DFT results

With r²SCAN, we obtain for sigma-5 (310)[001] symmetric tilt grain boundary in fcc Rh with Sn impurity (area per solute atom of 0.91 nm²) (remark: not checked against measurements) a free-surface segregation energy from a substitutional site in bulk Rh (negative if bound) (solute at its most stable site on either fracture surface) of -1.84 eV.
Calculations on Sc on Mo's site in α-MoSi2 (space group I4/mmm) with PBEsol (remark: not checked against measurements) yield a change in formation energy at a hydrostatic volume change of -1.5% of 126 meV, a change in formation energy at a hydrostatic volume change of +1.5% of -129 meV, a change in formation energy at -2% biaxial strain in the (001) plane of 113 meV, a change in formation energy at +2% biaxial strain in the (001) plane of -200 meV, a change in formation energy at -1% strain under uniaxial stress along [100] of 12 meV and a change in formation energy at +1% strain under uniaxial stress along [100] of -44 meV.
With r2SCAN with HSE06 band edges, we obtain for a P interstitial defect in cubic yttrium oxide (space group Ia-3, cubic) (μi = μi(pure element) for every species) (remark: a lower state may be missing; an unsure finite-size correction; not checked against measurements) a formation energy with Fermi level in mid gap of 2.61 eV and a most stable charge with Fermi level in mid gap of 3 e.
With optB88-vdW//rev-vdW-DF2, we obtain for the reaction SiClF* → SiCl* + F* on Ni-terminated δ-Ni2Si(100) (axes b < a < c) (remark: not checked against measurements) a reaction energy (each species adsorbed separately) of 0.55 eV.
Calculations on the gas-phase dissociation CaI⁺ → Ca⁺ + I with ωB97M-V//ωB97X-D3(BJ) (remark: not checked against measurements) yield a dissociation energy at 0 K of 2.84 eV.
With r2SCAN-D4//ωB97X-D3(BJ), we obtain for the gas-phase dissociative electron attachment e⁻ + MoHF → MoH + F⁻ (remark: not checked against measurements) a thermochemical threshold energy at 0 K of 1.77 eV.
With a collision-limit estimate on ωB97M-V//PBE0-D3(BJ), we obtain for the gas-phase reaction PbBr3 → PbBr2 + Br (remark: not checked against measurements) a log10 of an upper bound on the high-pressure rate constant in s⁻¹ (200 °C) of 8.3, a log10 of an upper bound on the high-pressure rate constant in s⁻¹ (300 °C) of 9.7 and a log10 of an upper bound on the high-pressure rate constant in s⁻¹ (400 °C) of 10.7.
With r2SCAN on HSE06 geometries, we obtain for Cl on C's site in C (space group Fd-3m) (charge +2, spin 1/2, about C3v symmetry, nucleus: C with 3 C at 1.48 Å and 1 Cl at 2.05 Å, with the most spin) (remark: in a test radical the isotropic part was over 25% off the all-electron value) an isotropic ¹³C hyperfine coupling a of 178 MHz and an axial ¹³C hyperfine coupling b (A∥ = a + 2b) of 73.6 MHz.
With HSE06 on r2SCAN geometries, we obtain for a Ga atom (bonded to 4 O; 2.38 Å from the defect) at an O vacancy holding two H (charge +2; as one H on metal and a hydroxyl; the missing O was bonded to 1 Ga and 2 Zn; nearest metals Ga at 2.1 Å, Zn at 2.2 Å, Zn at 2.5 Å, Zn at 3.3 Å and Ga at 3.9 Å) in reduced-density amorphous InGaZnO₄ (ρ = 5.53 g cm⁻³) (remark: such values missed their lab check; a learned potential made the glass; the sign means little, as η is near 1) a quadrupole coupling C_Q of ⁷¹Ga of 12.0 MHz.
Calculations on Ta(N(CH₃)₂)5 adsorbed on the Al-terminated Al₃Ta(110) surface with detailed balance with unit sticking on r2SCAN+rVV10//rev-vdW-DF2 (remark: the same calculation in rev-vdW-DF2 missed its lab check on binding energies) yield a log10 of the desorption rate constant in s⁻¹ (200 °C) of 9.7, a log10 of the desorption rate constant in s⁻¹ (300 °C) of 11.2 and a log10 of the desorption rate constant in s⁻¹ (400 °C) of 12.2.
Calculations on BH₂ adsorbed on the Ru(10-15) surface with r2SCAN+rVV10//rev-vdW-DF2 (remark: the same calculation in rev-vdW-DF2 missed its lab check) yield a formation energy (against BH3(g) and H2(g)) of -2.93 eV.
With r2SCAN-D4//ωB97X-D3(BJ), we obtain for the gas-phase dissociative ionization e⁻ + HfCp2F → HfCpF⁺ + Cp + 2 e⁻ (remark: not checked against measurements) a thermochemical threshold energy at 0 K of 10.87 eV.